Simulation summary

crystal & symmetry & method & enthalpy of formation [eV/atom] \\
\hline
orthorhombic Pt7I8Br6 & Cmce & r2SCAN meta-GGA & -0.24 \\